Simulation summary

When BaPbCaWO$_{6}$ (space group I$\bar{4}$, no. 82) is calculated with r²SCAN+rVV10 (remark: doubtful: the cell and its end members may not have kept one structure), the formation energy referenced to the I4/m phases of Ba$_{2}$CaWO$_{6}$ and Pb$_{2}$CaWO$_{6}$ is 2.442 meV/atom.